| compound | space group | theory | average nearest-neighbor distance at the 4-coordinate Y site [Å] |
|---|---|---|---|
| Y3Ga2AlN6 | #8 | GGA-PBEsol | 2.227 |
| Y2GaN3 | #8 | GGA-PBEsol | 2.243 |